HSE06 on r2SCAN+rVV10 geometries predicts that layered hexagonal (held flat) AlN with Be on 12.5% of the cation sites and Hf on 12.5% of the cation sites (stress-free, one quasi-random Al36Be6Hf6N48 cell) (remark: not checked against measurements) has an energy relative to the wurtzite phase of 164.6 meV per formula unit.

r2SCAN+rVV10 predicts that an S atom (in COS; bonded to C, and to Hf of the surface) of reacted COS (turned into CHO2S (with OH from the slab, on Hf)) on hydroxylated (-111) face of monoclinic-phase HfO$_2$ bearing 2.3 terminal and 2.3 bridging OH groups per square nanometer (adsorbate coverage of 0.76 per nm²) (remark: other products may be lower) has a d(S–C) of 1.71 angstrom, a d(S–Hf_surf) of 2.80 angstrom and a perpendicular height above the outermost heavy atom of the adsorbate-free substrate of 0.8 angstrom.